Within r2SCAN, Ba2Ag2Zn15 (R-3m) is found to have a L* value of 87, a CIELAB red-green coordinate a* of 0.00, a yellowness (b*) of -1 and a chroma (C*ab) of 1. Within r2SCAN+rVV10, BaPb2Sb2 (R-3m) is found to have a L* value of 77, a CIELAB red-green coordinate a* of 0.00, a yellowness (b*) of -6 and a chroma (C*ab) of 6. Ba6Pb2NF (Fm-3m) was studied in r2SCAN+rVV10, where its L* value equals 70, its CIELAB red-green coordinate a* equals 0.00, its yellowness (b*) equals 4 and its chroma (C*ab) equals 4. Within r2SCAN, LaMgPt4 (F-43m) is found to have a L* value of 78, a CIELAB red-green coordinate a* of 0.00, a yellowness (b*) of 0.00 and a chroma (C*ab) of 0.00. Y3NiHg2In3 (P-62m) was studied in r2SCAN, where its L* value equals 74, its CIELAB red-green coordinate a* equals 5, its yellowness (b*) equals -3 and its chroma (C*ab) equals 6. Within r2SCAN, ZrAl7 (Fm-3m) is found to have a L* value of 87, a CIELAB red-green coordinate a* of 4, a yellowness (b*) of 5 and a chroma (C*ab) of 7. Within r2SCAN, V2WSi2 (P4/mbm) is found to have a L* value of 76, a CIELAB red-green coordinate a* of 3, a yellowness (b*) of 4 and a chroma (C*ab) of 5. Within r2SCAN, Sr3Zn8Al3 (Immm) is found to have a L* value of 86, a CIELAB red-green coordinate a* of 1, a yellowness (b*) of 0.00 and a chroma (C*ab) of 1. Within r2SCAN, DyIr2B2 (Fddd) is found to have a L* value of 67, a CIELAB red-green coordinate a* of 0.00, a yellowness (b*) of -6 and a chroma (C*ab) of 6. Pd7Sb3 (C2/m) was studied in r2SCAN, where its L* value equals 78, its CIELAB red-green coordinate a* equals 1, its yellowness (b*) equals 6 and its chroma (C*ab) equals 6. Within r2SCAN+rVV10, Ba4NTe2 (I4/mmm) is found to have a L* value of 45, a CIELAB red-green coordinate a* of -4, a yellowness (b*) of -8 and a chroma (C*ab) of 9. Ba2Ru2Ga5 (P4/mmm) was studied in r2SCAN, where its L* value equals 67, its CIELAB red-green coordinate a* equals 0.00, its yellowness (b*) equals -6 and its chroma (C*ab) equals 6. CaRh6Sb4 (P-6m2) was studied in r2SCAN, where its L* value equals 77, its CIELAB red-green coordinate a* equals -5, its yellowness (b*) equals 4 and its chroma (C*ab) equals 6. Within r2SCAN, MgIr2Ge (Cmcm) is found to have a L* value of 77, a CIELAB red-green coordinate a* of 1, a yellowness (b*) of 2 and a chroma (C*ab) of 2. Mg2Rh5SiP2 (P4/mbm) was studied in r2SCAN, where its L* value equals 76, its CIELAB red-green coordinate a* equals -1, its yellowness (b*) equals 3 and its chroma (C*ab) equals 3. La2Sc2Si2C (I4/mmm) was studied in r2SCAN, where its L* value equals 70, its CIELAB red-green coordinate a* equals 1, its yellowness (b*) equals 3 and its chroma (C*ab) equals 4.